Compound & Functional & Interfacial work of separation [J/m²] & Minimum distance across the interface d_min [Å] & Interfacial dipole energy [eV] \\
\hline
La3TaO7(110) with an Ag2BaS2(10-11) overlayer & r2SCAN+rVV10 & 1.30 & 2.45 & 1.46 \\
WSe2(0001) with a MgBe2N2(10-11) overlayer, fit 2 & r2SCAN+rVV10 & 0.413 & 2.75 & -0.00214 \\